{"formula": "Mg2Zn5Te7", "sg": "Imm2", "xc": "HSE06", "calculated largest gap near EF [eV]": 2.428, "calculated E_gap (HOMO-LUMO) [eV]": 2.428}
{"formula": "InAl2As3", "sg": "Pmn21", "case": "Pb substituting for In, 1 in 4", "xc": "SCAN", "remark": "doubtful: it includes the strain energy of another functional's geometry", "substitutional energy [eV]": 1.4}
{"formula": "Ti6C5", "sg": "C2/m", "case": "(110) surface, 8.7 Å film", "xc": "vdW-DF3-opt1", "remark": "doubtful: it includes the strain energy of another functional's geometry", "E_surf [J m⁻²]": 3.0}
{"formula": "BeZnS2 (100) surface", "sg": "Pna21", "case": "t_film = 9.3 Å", "xc": "r²SCAN+D3(BJ)", "CBM depth below vacuum [eV]": 2.7}
{"formula": "CuTa2O6", "sg": "P-1", "case": "(001) surface, 5.9 Å film", "xc": "HSE12s", "remark": "not the ground state", "CBM depth below vacuum [eV]": 1.7}
{"formula": "Al3B2P4As", "sg": "Cm", "case": "(010) surface, 7.1 Å film", "xc": "LDA", "CBM depth below vacuum [eV]": 4.6}
{"formula": "InSiTe3", "sg": "P-31m", "case": "Mg_In defect, 1/6 substitution", "xc": "HSE06+D3(BJ)", "remark": "doubtful: it includes the strain energy of another functional's geometry", "substitutional energy [eV]": -0.4}
{"formula": "CaIrB", "sg": "C2/m", "xc": "r²SCAN+SOC", "electronic density of states near the Fermi level (within about 0.4 eV) [states/eV per atom]": 0.281}